| crystal | case | method | remark | enthalpy relative to the separated reactants at 298 K [kJ/mol] |
|---|---|---|---|---|
| reactant complex (RC) of the gas-phase OAT reaction RuH2(PF3)3 + N2O → RuH2(O)(PF3)3 + N2 | spin-zero state | PBE0-D3(BJ)//ωB97X-D3(BJ) | not checked against measurements | -75.7 |